compound  space group  case  theory  remark  result
H-terminated Si(110) (one H per surface Si atom)  -  loss peak (mostly the Si-H stretch of SiH bonded to three Si) in the infrared difference spectrum (after less before, reacting groups only, field normal to the surface, 20 cm-1 line width) of the step Si-H* + SiMe3(NMe2) → Si-SiMe3* + HNMe2, slab model with a cell area of 1.3 nm²  r2SCAN+rVV10  not checked against measurements; the product may have lower forms  per-cell reduction in infrared intensity IIR, from peak height as a single-line equivalent 31 km/mol
ordered Hf₀.₅Zr₀.₅O₂  No. 7  gold dopant on a hafnium site, total magnetic moment 1 μB for q = -4 and 0 μB for q = -5, metastable configuration at q = -4  HISS + one-dimensional multiphonon theory with HSE06 coupling  one charge is never the lowest (negative U); it has rearranged away from the named sites; an unsure charge correction; the repulsion is overstated; such values missed their lab check badly, and real capture can be far faster  direct nonradiative multiphonon electron capture cross section at room temperature, initial charge state -4 9.7e-24 cm²
the aqueous cleavage of the Si-Ge bond of SiF3-Ge(GeH3)3 (a cluster model of SiGe) by F⁻  -  3 further explicit waters, etchant at 1 mol/L, associative path  LC-ωPBE-D3(BJ)/SMD//B3LYP-D4  this method missed its lab check; the change with temperature is unreliable; rough, as its top isn't a saddle; ωB97M-V's barriers for Ge and SiGe are far above those from measured etch rates  common logarithm of the transition-state theory (TST) rate per bond per second in 1 molar etchant at 80 °C 4.7
amorphous multicomponent oxide with In, Ga and Zn cations in a mole ratio of 3:2:1  -  O atom (bonded to 2 In and 1 Ga; 3.41 Å from the defect) at an O vacancy holding one H (charge -1; as H on metal; the missing O was bonded to 1 In, 2 Ga and 1 Zn; nearest metals Ga at 1.8 Å, Ga at 2.2 Å, In at 2.5 Å, Ga at 3.0 Å and Zn at 3.2 Å)  HSE06 on r2SCAN geometries  such values missed their lab check; a learned potential made the glass; it may ionize in a larger cell; metals trap two of the electrons, and in HSE06 such forms are almost never as stable as charge +1; includes a lasting rearrangement of the glass  electric quadrupole coupling constant C_Q of the O-17 nucleus 5.41 MHz
Co in place of one Ru atom 0.3 Å below the Ru(10-11) surface  -  -  rev-vdW-DF2  this method missed its lab check on pure metals; reference state: a lower magnetic state may have been missed  E_seg (vs. equivalent site 4.4 Å deep, negative when this site is preferred) -0.31 eV
rutile GeO₂ (P42/mnm) containing 1.5×10²¹ cm⁻³ substitutional H on O sites (2.08% site fraction)  -  non-SOC calculation, ordered array of neutral impurities, host at its undoped r2SCAN lattice constants  HSE06 on r2SCAN geometries  this method missed its lab check; the Fermi level is uncertain  Fermi level relative to the valence band maximum 4.803 eV; energy upshift ΔE of the fundamental absorption edge 1.323 eV
α-cristobalite SiO2(101) with 4.9 single silanols per nm²  -  band of the antisymmetric C-H stretch of CH3 bonded to C (the higher in wavenumber of 2 such; one mode per cell) at the reacting site after the step O-MoCl4* + BEt3 → O-MoEtCl3* + BEt2Cl (earlier: MoCl5 binds at O-H and loses Cl as HCl), 1.6 nm² cell  r2SCAN+rVV10  not checked against measurements; the product may have lower forms  absolute IR intensity A per cell (E-field perpendicular to the surface) 0.0 km/mol
lutetium–lead neutral-atom pair in isolation  -  spin treatment: unrestricted, state: lowest found  scalar-relativistic r2SCAN  -  number of unpaired electrons (nα − nβ) at r = 1 Å 1; number of unpaired electrons (nα − nβ) at r = 1.1 Å 1; number of unpaired electrons (nα − nβ) at r = 1.2 Å 1; number of unpaired electrons (nα − nβ) at r = 1.3 Å 1; number of unpaired electrons (nα − nβ) at r = 1.4 Å 1; number of unpaired electrons (nα − nβ) at r = 1.5 Å 1
Al₇BN₈  No. 8  iridium dopant on a boron site, ordered phase of the alloy, optimal growth conditions for incorporation, chemical potentials of 0 eV (Ir) and -1.72 eV (B) relative to their elemental references  r2SCAN with HSE06 band edges  the host itself is unstable; the chemical potentials are unsure; not converged with the cell's size; an unsure finite-size correction; not checked against measurements  ΔEf(q = +3) with the Fermi energy at the VBM -0.51 eV; ΔEf(q = -4) with the Fermi energy at the VBM 19.21 eV
near-interface V_W in a-HfO₂/1L WSe₂  -  in monolayer WSe₂, 3.2 Å from interface 2, coordinated by 6 Se  HSE06+D3(BJ)  one site in one model; the carrier is trapped on other atoms nearby; this method missed its lab check  trap level Et(0/-1) measured from EV of the WSe₂ monolayer 0.27 eV; depth of the (0/-1) trap level below the conduction band edge of monolayer WSe₂ 1.48 eV; (0/-1) charge transition level above the a-HfO₂ VBM 2.56 eV; thermodynamic transition level (0/-1), energy below the conduction band minimum of amorphous HfO₂ 2.99 eV
clean rutile GeO₂ (110) surface  -  ordered monolayer of the thiol C10H5F17S (R-SH → RS* + H*, R = 1H,1H,2H,2H-perfluorodecyl, H* on a surface anion), packing density 3.74 molecules/nm², 2 per supercell  rev-vdW-DF2  sensitive to the slab's thickness  number of gauche defects in the tails 1 per cell; avg. no. of bonds to substrate 1 per molecule; average S–Ge bond length (molecule–surface) 2.35 Å
hafnon (HfSiO₄)  -  complex formed by a phosphorus dopant on a silicon site and a phosphorus dopant on a silicon site, charge +1, spin 1/2, about C1 symmetry, nucleus: Hf with 8 O at 2.10 to 2.37 Å, 3.52 Å from the atom with the most spin  PBEsol on HSE06 geometries  this charge is never the stable one  spin-up minus spin-down electron count in the atom's Voronoi cell 0.016 electrons
amorphous InGaZnO4 of low density (5.53 g/cm³)  -  O atom (of a hydroxyl; neighbours Zn at 2.05 Å (which has 5 O), In at 2.22 Å (6 O), In at 2.25 Å (6 O); H at 0.967 Å; 0.97 Å from the defect) at interstitial H (charge +1; as a hydroxyl; nearest metals Zn at 2.6 Å, In at 2.7 Å, In at 2.8 Å, Ga at 3.2 Å and Ga at 3.2 Å)  LAK with a full core hole on r2SCAN geometries  such values missed their lab check; a learned potential made the glass; includes a lasting rearrangement of the glass  chemical shift of the O K absorption edge onset vs. the same atom with the defect absent 1.77 eV; O K-edge XANES centroid shift (same atom, with defect minus without) 0.77 eV
Al₃Hf  No. 139  freestanding [110]-oriented nanowire, 0.79 nm in diameter,, D022, Al₁₂Hf₄ per repeat unit (16 atoms), T = 300 K, conduction along the nanowire axis  RPBE on rescaled r2SCAN geometries  not checked against measurements; very sensitive to the Fermi level; run without spin, though it may be magnetic  G_ball (ΔEF = -0.2 eV) 4.30 G₀; G_ball (ΔEF = -0.1 eV) 3.37 G₀; G_ball (ΔEF = +0.1 eV) 1.57 G₀; G_ball (ΔEF = +0.2 eV) 2.38 G₀
the reaction HfH(NH2)Cl* → HfHCl* + NH2* on Hf/N-terminated HfN(100)  -  -  r2SCAN+rVV10//rev-vdW-DF2  the same calculation in rev-vdW-DF2 missed its lab check  forward activation barrier from the adsorbed reactant 1.26 eV
silicon nitride wet-etch step in which aqueous HF with H₃PO₄ breaks the Si-N bond of the model cluster Si(NH₂)(OH)₂-NHSiH₃  -  1 M pre-complexed etchant, +3 explicit H2O, associative route  r2SCAN-D4/SMD//B3LYP-D4  this method missed its lab check; no saddle was found, so a constrained structure stands in for it  G(TS6, Si-N breaking) − G(separated reactants) at 25 °C -46.4 kJ mol⁻¹